Simulation summary

crystal  symmetry  system  theory  remark  result
Ca4AsSe2Cl  I4/mmm  -  r2SCAN  doubtful  electron effective mass 0.42 electron masses
W<sub>2</sub>TaN<sub>3</sub>  R32, rhombohedral  -  r2SCAN+SOC  -  density of states within about 0.2 eV of the Fermi level 0.453 states/eV per atom
Pd<sub>2</sub>Mg<sub>3</sub>Sr  P6/mmm, hexagonal  -  PBEsol  -  elastic constant C33 113.9 GPa; elastic constant C44 34.50 GPa; Drude plasma energy (mean over directions) 5.419 eV; Drude plasma energy (in the basal plane) 4.571 eV; Drude plasma energy (along c) 6.805 eV; resistivity times mean free path, ρλ (mean over directions) 13.56 10⁻¹⁶ Ω m²
RuSi  R-3m  -  LDA  -  density of states within about 0.4 eV of the Fermi level 0.149 states/eV per atom
Zn<sub>5</sub>CdMgTe<sub>7</sub>  R3m, rhombohedral  -  PBEsol  -  calculated band gap 1.07 eV
ZnPbRb<sub>2</sub>F<sub>6</sub>  Fm-3m, cubic  -  vdW-DF  -  volume 18.6 Å³ per atom
Ga<sub>3</sub>RuMg<sub>2</sub>  R-3m, rhombohedral  -3% (0001) biaxial strain  HSE06  -  lowest optical phonon at the zone centre (negative if imaginary) 55.97 cm⁻¹
SnLiBa  P6<sub>3</sub>/mmc, hexagonal  -  r2SCAN  doubtful: it relaxed to a cell whose proportions differ from the given one's by over 8%  calculated band gap 0.00 eV
CrC  Fm-3m  -  PBEsol+DMFT  -  largest lasting moment of a d shell in the paramagnet 0.724 μB; largest instantaneous moment of a d shell 2.027 μB; mass enhancement of the quasiparticles 1.757
V<sub>2</sub>WB<sub>6</sub>  P6/mmm, hexagonal  -  WC  -  formation energy -0.56 eV per atom
TlKS<sub>5</sub>  Cm, monoclinic  -  MACE-MPA-0 (machine-learned potential)  -  formation energy -0.37 eV per atom
hawleyite (CdS)  -  +1% strain along the [001] axis, no transverse cell relaxation  PET-OMat-S (machine-learned potential)  -  energy relative to the unstrained cell 0.576 meV/atom; uniaxial stress, positive in tension 0.685 GPa
Al<sub>2</sub>Se<sub>5</sub>  I4/m, tetragonal  -1% (001) biaxial strain  PBEsol+D3(BJ)-ATM  -  volume 21.8 Å³ per atom
Ta<sub>4</sub>SbC<sub>2</sub>As  P-6m2, hexagonal  -  MACE-MPA-0 (machine-learned potential)  -  volume 15.0 Å³ per atom
Ta<sub>4</sub>N<sub>3</sub>  I4/mmm, tetragonal  -  HSE06  without LO-TO splitting  highest zone-center phonon 654 cm⁻¹
Co2AgAl3  P4/mmm  -  HSE06  -  density of states within about 0.2 eV of the Fermi level 0.315 states/eV per atom
Li<sub>3</sub>PSe<sub>3</sub>S  Cm, monoclinic  -  PET-MAD-S 1.6 (machine-learned potential)  -  formation energy -0.95 eV per atom
MgHg<sub>3</sub>Se<sub>2</sub>Te<sub>2</sub>  R3m, rhombohedral  -  BLYP  doubtful: it includes the strain energy of another functional's geometry  formation energy -0.31 eV per atom
Sr2CuSi  R3m  -  r2SCAN  doubtful  mean Fermi velocity 3.307 10⁵ m/s
MgTa<sub>3</sub>  P4/mmm, tetragonal  -  LDA  -  calculated band gap 0.00 eV
Zn<sub>2</sub>HgCdSe<sub>4</sub>  I-4, tetragonal  -  PET-OMAD-S (machine-learned potential)  -  lowest optical phonon at the zone centre (negative if imaginary) 39.74 cm⁻¹
CoAuO<sub>2</sub>  P6<sub>3</sub>/mmc, hexagonal  -  PBEsol  without LO-TO splitting  highest zone-center phonon 645 cm⁻¹
Al<sub>2</sub>Ga<sub>5</sub>InO<sub>12</sub>  P1, triclinic  -  HSE06  -  volume 10.0 Å³ per atom
K2PdH2  I4/mmm  -  LDA  -  formation energy -0.38 eV per atom
Ba2GaAl  R3m  -  PBEsol  -  lattice constant a 4.436 Å; lattice constant c 27.05 Å; density 4.014 g/cm³; mean distance to the nearest neighbour 3.030 Å
PdPt<sub>2</sub>Co  P4/mmm, tetragonal  -  PBEsol  without LO-TO splitting  highest zone-center phonon 257 cm⁻¹
ZnTiSb  P4/nmm, tetragonal  -  LDA  -  density of states within about 0.2 eV of the Fermi level 0.952 states/eV per atom
4H-SnS2  P63mc  -3.6% uniaxial strain along [11-20], other dimensions held  r2SCAN+D3(BJ)  -  mean distance to the nearest neighbour 2.537 Å; shortest distance from S to its first shell of neighbours 2.537 Å; longest distance from S to its first shell of neighbours 2.575 Å
Nb<sub>7</sub>TaHf  Cm, monoclinic  -  PET-OMat-S (machine-learned potential)  -  bulk modulus 156 GPa
CuNiAl  Imma, orthorhombic  -  HSE06  doubtful: it includes the strain energy of another functional's geometry  formation energy -0.16 eV per atom
GaLiNiBa  R3m, rhombohedral  -  M11-L  -  density of states within about 0.2 eV of the Fermi level 0.879 states/eV per atom; mean Fermi velocity 2.537 10⁵ m/s
AlZnY<sub>2</sub>  Fm-3m, cubic  -  LDA  -  volume 21.7 Å³ per atom